Relaxed structures from a DFT study of In on Si's site at the Frank partial of vacancy type in Si (Fd-3m)

They can include metastable forms and reference structures, such as a clean host or a free molecule. Learned potentials proposed many of the starting structures, and made any amorphous part.

The defect in the dipole's cell (InSi615, charge +1), relaxed in r2SCAN:
616
Lattice="21.269 -20.057 -2.2998 19.0102 20.057 1.6686 0 0 15.3992" pbc="T T T"
Si 34.033 -6.051 -0.58
Si 34.042 -3.655 -0.602
Si 29.574 -3.143 -0.598
Si 36.274 -2.791 -0.61
Si 31.856 -7.052 -0.547
Si 27.481 -6.824 -0.451
Si 22.995 -13.39 -0.362
Si 23.025 -11.039 -0.369
Si 29.714 -10.601 -0.448
Si 25.255 -10.172 -0.4
Si 25.286 -7.816 -0.405
Si 20.732 -7.307 -0.364
Si 20.723 -5 -0.363
Si 27.508 -4.454 -0.441
Si 22.922 -4.227 -0.377
Si 18.606 -1.136 -0.379
Si 18.432 -17.278 -0.33
Si 20.708 -16.526 -0.342
Si 20.738 -14.177 -0.339
Si 16.182 -13.322 -0.298
Si 16.196 -10.959 -0.294
Si 18.478 -10.345 -0.33
Si 18.493 -8.027 -0.341
Si 14.021 -6.877 -0.295
Si 14.039 -4.544 -0.334
Si 16.346 -4.169 -0.35
Si 22.729 -1.948 -0.332
Si 24.832 -1.126 -0.287
Si 11.762 -9.707 -0.193
Si 11.731 -7.32 -0.163
Si 24.734 1.145 -0.197
Si 7.36 -6.048 -0.083
Si 26.96 1.543 -0.136
Si 7.393 -3.632 -0.042
Si 9.664 -2.883 -0.048
Si 2.815 -0.381 0.047
Si 7.313 0.439 0.13
Si 9.55 -0.347 0.239
Si 30.63 0.385 1.141
Si 30.722 -3.888 1.336
Si 32.902 -2.885 1.327
Si 13.184 -1.366 1.269
Si 32.899 -0.455 1.252
Si 39.692 -0.381 1.312
Si 37.44 0.395 1.295
Si 30.71 -6.324 1.381
Si 15.462 -1.138 1.424
Si 30.596 2.935 1.387
Si 32.875 3.663 1.378
Si 32.915 6.084 1.413
Si 26.369 -13.261 1.536
Si 26.396 -10.886 1.522
Si 28.576 -9.888 1.483
Si 28.609 -7.499 1.475
Si 24.109 -7.18 1.529
Si 24.096 -4.864 1.54
Si 26.293 -3.974 1.503
Si 15.438 1.127 1.524
Si 28.555 7.366 1.489
Si 28.524 9.753 1.52
Si 21.859 -17.288 1.58
Si 24.118 -16.491 1.57
Si 17.313 -14.127 1.618
Si 24.14 -14.129 1.561
Si 19.591 -13.43 1.591
Si 19.616 -11.093 1.59
Si 21.87 -10.333 1.561
Si 15.114 -10.088 1.64
Si 21.884 -8.005 1.556
Si 15.111 -7.744 1.624
Si 17.401 -7.24 1.588
Si 17.424 -4.942 1.576
Si 19.644 -4.226 1.568
Si 12.969 -3.653 1.59
Si 19.622 -1.92 1.555
Si 26.054 -1.72 1.572
Si 21.769 -1.15 1.608
Si 17.546 1.949 1.598
Si 23.951 4.198 1.649
Si 26.266 6.925 1.621
Si 21.801 10.363 1.649
Si 24.08 10.99 1.616
Si 24.094 13.35 1.626
Si 12.84 -10.632 1.716
Si 21.73 1.151 1.681
Si 17.361 4.228 1.674
Si 12.776 4.419 1.736
Si 26.249 4.592 1.656
Si 19.56 5.007 1.663
Si 19.549 7.314 1.672
Si 14.992 7.806 1.712
Si 21.786 8.044 1.651
Si 15.024 10.165 1.716
Si 17.251 11.042 1.686
Si 17.28 13.395 1.687
Si 19.535 14.188 1.665
Si 19.562 16.538 1.674
Si 21.835 17.294 1.664
Si 8.415 -6.99 1.825
Si 10.66 -6.364 1.787
Si 10.664 -3.946 1.835
Si 23.877 1.926 1.769
Si 12.803 6.797 1.753
Si 10.563 10.598 1.771
Si 3.976 -3.548 1.913
Si 6.248 -2.8 1.9
In 27.747 0.181 1.877
Si 3.994 2.8 1.945
Si 10.694 3.144 1.931
Si 6.23 3.658 1.934
Si 6.24 6.052 1.908
Si 8.419 7.052 1.876
Si 6.194 -0.388 2.029
Si 3.956 0.408 1.982
Si 10.568 0.68 2.221
Si 12.61 -0.118 3.136
Si 36.278 -2.792 3.238
Si 29.833 -0.721 3.163
Si 36.297 -0.398 3.206
Si 34.051 0.404 3.175
Si 31.859 -7.056 3.301
Si 34.036 -6.055 3.27
Si 34.047 -3.661 3.253
Si 29.601 -3.171 3.286
Si 34.019 2.822 3.285
Si 36.293 3.566 3.27
Si 29.714 -10.601 3.402
Si 27.479 -6.811 3.418
Si 27.501 -4.435 3.43
Si 16.46 -1.9 3.368
Si 14.229 1.584 3.443
Si 29.637 4.01 3.356
Si 29.634 6.424 3.393
Si 31.877 7.038 3.356
Si 18.435 -17.278 3.519
Si 20.709 -16.525 3.508
Si 20.739 -14.176 3.511
Si 22.996 -13.389 3.489
Si 23.026 -11.038 3.483
Si 18.485 -10.338 3.521
Si 25.257 -10.169 3.454
Si 18.502 -8.018 3.51
Si 25.286 -7.811 3.451
Si 20.744 -7.295 3.488
Si 20.741 -4.985 3.489
Si 14.039 -4.544 3.516
Si 16.346 -4.169 3.499
Si 22.947 -4.21 3.478
Si 22.815 -1.923 3.521
Si 18.603 -1.137 3.467
Si 24.959 -1.137 3.541
Si 18.556 1.162 3.525
Si 25.174 7.791 3.546
Si 25.172 10.133 3.534
Si 27.447 10.68 3.463
Si 16.19 -13.316 3.553
Si 16.203 -10.953 3.557
Si 14.022 -6.877 3.555
Si 20.701 1.937 3.585
Si 27.337 3.746 3.608
Si 13.976 3.868 3.635
Si 20.658 4.243 3.582
Si 16.165 4.82 3.609
Si 22.873 4.968 3.574
Si 16.16 7.147 3.628
Si 22.889 7.267 3.572
Si 18.386 7.997 3.602
Si 18.403 10.329 3.606
Si 13.881 10.884 3.647
Si 20.656 11.102 3.579
Si 13.907 13.261 3.64
Si 20.682 13.44 3.584
Si 16.133 14.135 3.615
Si 22.958 14.147 3.559
Si 16.153 16.499 3.612
Si 18.41 17.3 3.601
Si 11.764 -9.705 3.659
Si 11.732 -7.318 3.688
Si 24.992 1.135 3.654
Si 11.666 7.491 3.689
Si 11.702 9.881 3.688
Si 7.359 -6.048 3.766
Si 7.393 -3.631 3.807
Si 9.663 -2.883 3.801
Si 9.548 3.891 3.848
Si 9.56 6.321 3.799
Si 2.815 -0.379 3.895
Si 0.565 0.393 3.874
Si 7.366 2.875 3.862
Si 7.311 0.44 3.979
Si 9.547 -0.347 4.088
Si 27.261 1.48 4.083
Si 30.792 0.391 5.041
Si 13.183 -1.367 5.117
Si 33.003 -0.446 5.107
Si 37.444 0.395 5.142
Si 30.723 -6.342 5.236
Si 30.745 -3.917 5.206
Si 32.919 -2.882 5.182
Si 39.695 -0.38 5.159
Si 30.631 2.937 5.243
Si 32.899 3.668 5.232
Si 28.578 -9.891 5.335
Si 28.614 -7.503 5.331
Si 15.462 -1.138 5.271
Si 32.926 6.088 5.266
Si 28.558 7.37 5.343
Si 21.859 -17.288 5.43
Si 24.119 -16.491 5.42
Si 24.141 -14.129 5.411
Si 19.598 -13.422 5.442
Si 26.37 -13.262 5.386
Si 19.625 -11.083 5.44
Si 26.397 -10.887 5.374
Si 21.879 -10.318 5.412
Si 21.899 -7.985 5.409
Si 17.401 -7.24 5.438
Si 24.127 -7.143 5.384
Si 17.424 -4.942 5.424
Si 24.128 -4.815 5.398
Si 19.645 -4.227 5.415
Si 26.321 -3.868 5.384
Si 12.968 -3.653 5.439
Si 19.633 -1.921 5.39
Si 21.784 -1.154 5.441
Si 15.438 1.127 5.372
Si 17.547 1.95 5.442
Si 28.526 9.755 5.371
Si 17.321 -14.121 5.47
Si 15.112 -10.091 5.49
Si 15.11 -7.746 5.474
Si 26.104 -1.574 5.518
Si 21.761 1.148 5.491
Si 17.362 4.228 5.521
Si 23.96 4.181 5.487
Si 26.249 4.615 5.521
Si 19.561 5.008 5.509
Si 26.266 6.943 5.472
Si 19.548 7.315 5.521
Si 21.786 8.044 5.499
Si 21.8 10.363 5.498
Si 17.25 11.043 5.535
Si 24.08 10.99 5.466
Si 17.279 13.395 5.535
Si 24.094 13.35 5.476
Si 19.534 14.189 5.514
Si 19.562 16.539 5.522
Si 21.835 17.295 5.512
Si 12.838 -10.639 5.565
Si 10.66 -6.363 5.637
Si 23.925 1.901 5.565
Si 12.774 4.421 5.584
Si 12.802 6.799 5.601
Si 14.991 7.807 5.56
Si 15.023 10.167 5.565
Si 10.564 10.595 5.619
Si 8.415 -6.989 5.675
Si 10.664 -3.945 5.684
Si 6.247 -2.799 5.749
Si 8.419 7.051 5.726
Si 3.975 -3.546 5.761
Si 3.956 0.407 5.832
Si 3.994 2.8 5.795
Si 10.693 3.145 5.779
Si 6.23 3.658 5.784
Si 6.24 6.052 5.758
Si 6.195 -0.387 5.879
Si 27.705 0.126 5.979
Si 10.565 0.68 6.069
Si 29.737 -0.681 6.874
Si 12.606 -0.118 6.982
Si 34.103 0.407 7.041
Si 34.041 -6.056 7.122
Si 34.054 -3.661 7.108
Si 29.599 -3.157 7.117
Si 36.285 -2.792 7.091
Si 36.331 -0.398 7.068
Si 34.036 2.824 7.141
Si 36.304 3.571 7.122
Si 31.866 -7.064 7.158
Si 16.467 -1.9 7.211
Si 29.623 3.986 7.206
Si 29.625 6.407 7.243
Si 31.87 7.029 7.206
Si 22.998 -13.386 7.339
Si 23.029 -11.034 7.333
Si 29.716 -10.603 7.254
Si 25.258 -10.164 7.303
Si 25.291 -7.805 7.302
Si 20.739 -7.299 7.338
Si 27.482 -6.804 7.267
Si 20.732 -4.992 7.339
Si 27.515 -4.426 7.286
Si 16.346 -4.169 7.347
Si 22.934 -4.217 7.329
Si 18.613 -1.138 7.306
Si 14.222 1.585 7.286
Si 27.446 10.681 7.313
Si 18.44 -17.276 7.372
Si 20.713 -16.523 7.359
Si 20.742 -14.173 7.362
Si 16.186 -13.319 7.402
Si 16.2 -10.957 7.407
Si 18.482 -10.341 7.37
Si 18.499 -8.022 7.36
Si 14.021 -6.878 7.404
Si 14.039 -4.544 7.365
Si 22.769 -1.937 7.38
Si 24.877 -1.105 7.435
Si 18.576 1.163 7.355
Si 20.726 1.936 7.409
Si 27.319 3.694 7.437
Si 20.657 4.242 7.426
Si 22.874 4.956 7.416
Si 22.892 7.258 7.414
Si 25.173 7.795 7.399
Si 18.383 7.998 7.449
Si 25.171 10.136 7.385
Si 20.655 11.103 7.427
Si 20.681 13.442 7.433
Si 22.957 14.15 7.407
Si 11.761 -9.709 7.507
Si 11.731 -7.321 7.536
Si 13.975 3.87 7.482
Si 16.164 4.822 7.455
Si 16.159 7.149 7.476
Si 11.667 7.491 7.54
Si 11.703 9.881 7.538
Si 18.402 10.331 7.454
Si 13.882 10.883 7.497
Si 13.909 13.259 7.491
Si 16.135 14.135 7.465
Si 16.155 16.499 7.462
Si 18.412 17.3 7.451
Si 7.359 -6.047 7.616
Si 24.841 1.16 7.559
Si 9.561 6.321 7.65
Si 7.392 -3.63 7.657
Si 9.662 -2.882 7.651
Si 2.815 -0.38 7.745
Si 0.565 0.393 7.725
Si 7.366 2.874 7.712
Si 9.549 3.89 7.699
Si 7.311 0.44 7.831
Si 27.112 1.409 7.805
Si 9.549 -0.347 7.94
Si 30.749 0.368 8.831
Si 32.978 -0.431 8.93
Si 30.741 -3.897 9.046
Si 32.917 -2.87 9.027
Si 13.185 -1.366 8.963
Si 39.704 -0.38 9.016
Si 37.461 0.397 9.002
Si 30.723 -6.328 9.082
Si 15.464 -1.138 9.114
Si 30.621 2.913 9.086
Si 32.89 3.661 9.079
Si 32.922 6.08 9.115
Si 26.37 -13.26 9.236
Si 26.398 -10.884 9.223
Si 28.579 -9.887 9.184
Si 28.616 -7.497 9.179
Si 24.124 -7.142 9.233
Si 24.123 -4.815 9.246
Si 26.311 -3.863 9.226
Si 19.612 -1.923 9.245
Si 15.44 1.128 9.207
Si 28.552 7.363 9.191
Si 28.523 9.75 9.22
Si 21.859 -17.287 9.282
Si 24.119 -16.491 9.271
Si 17.318 -14.123 9.319
Si 24.141 -14.128 9.261
Si 19.596 -13.423 9.291
Si 19.623 -11.085 9.29
Si 21.877 -10.318 9.262
Si 15.109 -10.094 9.339
Si 21.897 -7.986 9.258
Si 15.107 -7.749 9.323
Si 17.397 -7.243 9.287
Si 17.419 -4.945 9.273
Si 19.637 -4.229 9.265
Si 12.968 -3.652 9.288
Si 21.755 -1.149 9.299
Si 17.548 1.95 9.271
Si 23.943 4.196 9.349
Si 26.262 6.922 9.314
Si 21.785 8.042 9.341
Si 21.8 10.362 9.343
Si 24.076 10.999 9.312
Si 24.092 13.357 9.324
Si 12.835 -10.642 9.414
Si 26.076 -1.572 9.371
Si 21.695 1.151 9.362
Si 17.36 4.228 9.366
Si 12.777 4.419 9.434
Si 26.244 4.588 9.35
Si 19.558 5.009 9.354
Si 19.547 7.315 9.366
Si 14.993 7.805 9.411
Si 15.024 10.165 9.416
Si 17.251 11.042 9.386
Si 17.28 13.395 9.386
Si 19.535 14.188 9.364
Si 19.562 16.538 9.373
Si 21.835 17.294 9.363
Si 8.415 -6.99 9.524
Si 10.659 -6.363 9.486
Si 10.664 -3.945 9.533
Si 23.831 1.926 9.457
Si 12.803 6.797 9.452
Si 10.567 10.59 9.473
Si 3.975 -3.547 9.613
Si 6.247 -2.8 9.6
Si 3.993 2.799 9.646
Si 10.696 3.144 9.629
Si 6.23 3.658 9.635
Si 6.241 6.051 9.609
Si 8.42 7.05 9.577
Si 6.192 -0.388 9.73
Si 3.952 0.407 9.684
Si 27.68 0.133 9.754
Si 10.574 0.679 9.921
Si 29.71 -0.672 10.681
Si 12.62 -0.116 10.834
Si 36.281 -2.79 10.94
Si 36.315 -0.395 10.913
Si 34.082 0.407 10.878
Si 31.864 -7.058 11.004
Si 34.039 -6.051 10.97
Si 34.049 -3.655 10.953
Si 29.587 -3.144 10.955
Si 34.029 2.822 10.988
Si 36.299 3.57 10.971
Si 29.616 3.981 11.045
Si 29.719 -10.607 11.099
Si 25.289 -7.806 11.149
Si 27.478 -6.801 11.112
Si 27.507 -4.421 11.127
Si 16.451 -1.902 11.062
Si 14.243 1.584 11.137
Si 29.622 6.402 11.09
Si 31.866 7.026 11.054
Si 18.432 -17.277 11.222
Si 20.708 -16.525 11.209
Si 20.739 -14.175 11.211
Si 22.996 -13.387 11.188
Si 23.027 -11.036 11.182
Si 18.479 -10.343 11.219
Si 25.256 -10.165 11.152
Si 18.495 -8.025 11.209
Si 20.734 -7.303 11.186
Si 20.726 -4.996 11.188
Si 14.036 -4.546 11.215
Si 16.341 -4.171 11.197
Si 22.925 -4.22 11.176
Si 22.747 -1.941 11.231
Si 18.592 -1.136 11.158
Si 18.522 1.163 11.209
Si 25.164 7.805 11.229
Si 25.167 10.143 11.225
Si 27.445 10.68 11.161
Si 16.183 -13.321 11.251
Si 16.197 -10.959 11.256
Si 14.018 -6.88 11.253
Si 24.852 -1.112 11.28
Si 20.656 1.942 11.262
Si 27.311 3.691 11.274
Si 13.979 3.867 11.333
Si 20.644 4.248 11.276
Si 16.167 4.818 11.306
Si 22.858 4.974 11.27
Si 16.162 7.145 11.327
Si 22.881 7.271 11.266
Si 18.387 7.995 11.3
Si 18.403 10.328 11.305
Si 13.884 10.882 11.348
Si 20.656 11.1 11.277
Si 13.912 13.259 11.343
Si 20.682 13.439 11.283
Si 16.137 14.135 11.316
Si 22.957 14.148 11.26
Si 16.158 16.498 11.315
Si 18.414 17.3 11.303
Si 11.76 -9.709 11.355
Si 11.729 -7.322 11.386
Si 24.817 1.153 11.401
Si 11.668 7.488 11.391
Si 11.706 9.878 11.391
Si 7.359 -6.048 11.466
Si 7.393 -3.631 11.507
Si 9.664 -2.883 11.501
Si 9.55 3.888 11.548
Si 9.563 6.317 11.499
Si 2.813 -0.38 11.601
Si 0.563 0.393 11.584
Si 27.089 1.402 11.593
Si 7.367 2.873 11.562
Si 7.314 0.439 11.678
Si 9.552 -0.348 11.788
Si 30.722 0.373 12.661
Si 13.188 -1.365 12.818
Si 32.952 -0.429 12.769
Si 30.718 -6.325 12.927
Si 30.728 -3.891 12.887
Si 32.906 -2.868 12.872
Si 39.686 -0.38 12.871
Si 37.431 0.395 12.858
Si 30.612 2.915 12.93
Si 32.881 3.66 12.926
Si 28.58 -9.894 13.027
Si 28.618 -7.508 13.017
Si 15.467 -1.137 12.973
Si 32.918 6.079 12.963
Si 28.549 7.362 13.037
Si 21.859 -17.288 13.13
Si 24.118 -16.492 13.119
Si 24.14 -14.13 13.109
Si 19.592 -13.426 13.14
Si 26.37 -13.263 13.084
Si 19.62 -11.088 13.139
Si 26.397 -10.888 13.069
Si 21.875 -10.321 13.111
Si 21.894 -7.989 13.106
Si 17.394 -7.245 13.136
Si 24.121 -7.146 13.08
Si 17.415 -4.948 13.123
Si 24.118 -4.819 13.09
Si 19.632 -4.231 13.114
Si 26.305 -3.865 13.07
Si 12.969 -3.652 13.139
Si 19.594 -1.926 13.093
Si 21.731 -1.15 13.144
Si 15.441 1.128 13.075
Si 17.55 1.949 13.149
Si 26.25 6.954 13.143
Si 28.522 9.75 13.069
Si 17.313 -14.126 13.168
Si 15.108 -10.094 13.188
Si 15.105 -7.75 13.173
Si 26.059 -1.573 13.204
Si 21.645 1.15 13.193
Si 17.36 4.227 13.223
Si 23.93 4.198 13.193
Si 26.222 4.635 13.159
Si 19.558 5.007 13.212
Si 19.548 7.314 13.222
Si 21.785 8.045 13.2
Si 21.8 10.363 13.197
Si 17.252 11.041 13.236
Si 24.08 10.989 13.166
Si 24.094 13.349 13.176
Si 17.28 13.394 13.238
Si 19.535 14.187 13.215
Si 19.563 16.538 13.225
Si 21.835 17.294 13.215
Si 12.834 -10.64 13.263
Si 10.66 -6.364 13.336
Si 23.77 1.929 13.27
Si 12.778 4.418 13.284
Si 12.804 6.796 13.302
Si 14.994 7.804 13.261
Si 15.025 10.164 13.267
Si 10.566 10.594 13.321
Si 8.415 -6.99 13.374
Si 10.665 -3.946 13.384
Si 6.248 -2.8 13.45
Si 8.421 7.048 13.424
Si 3.976 -3.548 13.463
Si 3.957 0.407 13.533
Si 3.995 2.799 13.495
Si 10.695 3.143 13.48
Si 6.231 3.657 13.483
Si 6.242 6.05 13.457
Si 6.197 -0.388 13.579
Si 27.655 0.144 13.555
Si 10.569 0.679 13.77
Si 29.672 -0.67 14.511
Si 12.611 -0.119 14.686
Si 34.023 0.405 14.74
Si 36.278 -0.398 14.775
Si 34.015 2.823 14.839
Si 36.291 3.566 14.821
Si 16.462 -1.899 14.92
Si 29.607 3.986 14.888
Si 29.622 6.406 14.939
Si 31.865 7.029 14.901
Si 14.229 1.583 14.993
Si 27.446 10.679 15.011
Si 18.558 1.164 15.081
Si 20.702 1.937 15.145
Si 27.288 3.79 15.078
Si 20.653 4.243 15.133
Si 22.867 4.969 15.125
Si 22.888 7.268 15.121
Si 25.174 7.786 15.094
Si 25.172 10.129 15.084
Si 20.656 11.102 15.129
Si 20.682 13.44 15.134
Si 22.958 14.147 15.109
Si 13.977 3.868 15.185
Si 16.166 4.819 15.159
Si 16.161 7.146 15.179
Si 11.667 7.49 15.24
Si 18.386 7.996 15.152
Si 11.703 9.881 15.24
Si 18.404 10.329 15.156
Si 13.882 10.884 15.198
Si 13.908 13.261 15.192
Si 16.134 14.136 15.166
Si 16.154 16.5 15.164
Si 18.411 17.3 15.153
Si 9.562 6.32 15.349
Si 0.565 0.392 15.427
Si 7.367 2.874 15.412
Si 9.55 3.89 15.398
